DFT results

1. CaAu₂Ge₂ [No. 139], Mössbauer signal from 197Au nuclei: r2SCAN ΔEQ(Au) -0.40 mm/s, main component Vzz of the EFG tensor at Au -3.76 ×10²¹ V/m², Au-site field-gradient asymmetry parameter 0.00
2. Ni5Ir [Cm], 193Ir Mössbauer spectrum: r2SCAN ΔEQ(Ir) -1.14 mm/s, main component Vzz of the EFG tensor at Ir -7.42 ×10²¹ V/m², Ir-site field-gradient asymmetry parameter 0.06
3. AlIrBr6 [C2]: r²SCAN+rVV10 rms displacement u_rms of Br along [100] at T = 298 K 0.111 angstrom, b-axis RMS displacement of Br at 298 K 0.110 angstrom, root-mean-square displacement of bromine along the c axis at 298 K 0.122 angstrom
4. V2IrGa [Immm]: r2SCAN size of the Ir NMR quadrupolar coupling CQ 634 MHz, position of the highest-frequency peak in the iridium NQR spectrum 325 MHz